Si substituting for Mo at the Σ9 (114)[1-10] symmetric tilt grain boundary in bcc Mo, one silicon atom for every 0.21 nm² of grain boundary, elongated normal to it at 0 K with transverse dimensions constrained, 36-site bicrystal of least width 4.5 Å, boundaries separated by 14 Å, strain based on the clean bicrystal's length, positive values tensile
functional: GGA-PBEsol
normal component of stress at 0% extension: 7.2 GPa
normal component of stress at 3% extension: 15.8 GPa
normal component of stress at 6% extension: 21.9 GPa
normal component of stress at 9% extension: 26.3 GPa
normal component of stress at 12% extension: 27.4 GPa

substitutional lead impurity at the Σ5 (210)[001] symmetric tilt grain boundary in face-centered cubic aluminum, one lead atom for every 0.18 nm² of grain boundary, elongated normal to it at 0 K with transverse dimensions constrained, 32-site bicrystal of least width 4.0 Å, boundaries separated by 15 Å, strain based on the clean bicrystal's length, positive values tensile
functional: RPBE
normal component of stress at 16.5% extension: 4.4 GPa

Σ7 (321)[-111] symmetric tilt grain boundary in bcc W, 0 K tensile test normal to the GB at fixed cross section, bicrystal model with 60 sites, 5.5 Å smallest width and 13 Å GB spacing, plane waves up to 450 eV, elongation relative to the clean bicrystal, tension positive
functional: r²SCAN
normal component of stress at 0% extension: -0.2 GPa
normal component of stress at 3% extension: 11.9 GPa
normal component of stress at 6% extension: 21.7 GPa
normal component of stress at 9% extension: 29.0 GPa
normal component of stress at 10.5% extension: 31.8 GPa
normal component of stress at 11.25% extension: 33.0 GPa

substitutional tellurium impurity at the Σ5 (210)[001] symmetric tilt grain boundary in face-centered cubic copper, one tellurium atom for every 0.14 nm² of grain boundary, elongated normal to it at 0 K with transverse dimensions constrained, 30-site bicrystal of least width 3.6 Å, boundaries separated by 12 Å, strain based on the clean bicrystal's length, positive values tensile
functional: r²SCAN
remark: not fully relaxed; a rearranged structure's, as it has already given way in part
normal component of stress at 21% extension: 5.5 GPa

Σ11 (113)[1-10] symmetric tilt grain boundary in fcc Ir, 0 K tensile test normal to the GB at fixed cross section, bicrystal model with 22 sites, 2.7 Å smallest width and 13 Å GB spacing, plane waves up to 450 eV, elongation relative to the clean bicrystal, tension positive
functional: GGA-PBEsol
normal component of stress at 0% extension: 0.4 GPa
normal component of stress at 3% extension: 18.0 GPa
normal component of stress at 6% extension: 31.1 GPa
normal component of stress at 9% extension: 40.0 GPa

perfect crystal of CsCl-type IrAl, uniaxial extension normal to (111), 0 K, transverse dimensions held constant, no shearing, minimal periodic cell forbids slip, + = tension
functional: GGA-PBEsol
normal component of stress at 18% extension: 33.4 GPa
normal component of stress at 21% extension: 34.5 GPa
normal component of stress at 24% extension: 35.2 GPa
normal component of stress at 27% extension: 35.5 GPa
normal component of stress at 30% extension: 35.7 GPa
normal component of stress at 30.75% extension: 35.7 GPa